Computed values

With DFT-r2SCAN, we obtain for La₆O₈(O₂) (space group C2/m) a calculated energy gap of 3.90 eV. With r2SCAN+rVV10, we obtain for La2(Te2O4)(SO4)2 (space group P21/c) a calculated energy gap of 1.97 eV. Calculations on YCrNbO₇ (space group P-1) with r2SCAN+rVV10 yield a calculated energy gap of 2.91 eV. With DFT-HSE06, we obtain for NaLi₂B₃C₃ (space group Pnma) a calculated energy gap of 1.83 eV.